HSE gives N_i in alpha-Al2O3 (charge +2, spin 1/2, about C1 symmetry, nucleus: Al with 6 O at 1.81 to 2.03 Å, 2.55 Å from the atom with the most spin) (remark: a lower, rearranged state exists; the isotropic part lacks core polarization) a principal ²⁷Al hyperfine value (smallest in size) of 24.8 MHz, a principal ²⁷Al hyperfine value (middle in size) of 25.2 MHz and a principal ²⁷Al hyperfine value (largest in size) of 33.1 MHz.